Simulation summary

the reaction Rh(EtCp)(CO)2* → Rh(EtCp)(CO)* + CO* on Rh(111) precovered with 5.7 NH per nm², 1.57 nm² cell by harmonic transition-state theory on rev-vdW-DF2 (remark: this method missed its lab check on clean surfaces' barriers; may be too fast, as any rise to the separated fragments isn't counted) -> log10 k_fwd (s⁻¹) at 200 °C 10.9, log10 k_fwd (s⁻¹) at 300 °C 11.3, log10 k_fwd (s⁻¹) at 400 °C 11.5, log10 γ (reaction probability per gas-phase collision with the surface, no blocking by the layer, 300 °C) 0.0
the reaction Ru(acac)3* + O* → Ru(CH3C(O)CHC(CH2)O)(acac)2* + OH* on Ru(0001) precovered with 5.0 O per nm², 1.59 nm² cell, acac: acetylacetonate by harmonic transition-state theory on rev-vdW-DF2 (remark: this method missed its lab check on clean surfaces' barriers; may be too fast, as any rise to the separated fragments isn't counted) -> log10 k_fwd (s⁻¹ per site, unit coverages) at 200 °C 3.4, log10 k_fwd (s⁻¹ per site, unit coverages) at 300 °C 5.0, log10 k_fwd (s⁻¹ per site, unit coverages) at 400 °C 6.2
the reaction Ir(CH2CHCH2)* + H* → Ir* + CH3CHCH2* on Ir(100) by harmonic transition-state theory on optB88-vdW//rev-vdW-DF2 (remark: the same calculation in rev-vdW-DF2 missed its lab check on barriers; the saddle is only one stage's, and another may be higher; DFT didn't follow the whole path; an earlier saddle may be higher) -> log10 k_fwd (s⁻¹ per site, unit coverages) at 200 °C 0.6, log10 k_fwd (s⁻¹ per site, unit coverages) at 300 °C 2.7, log10 k_fwd (s⁻¹ per site, unit coverages) at 400 °C 4.2, lg(k_rev/s⁻¹) at 300 °C, site-normalised, unit coverages 7.0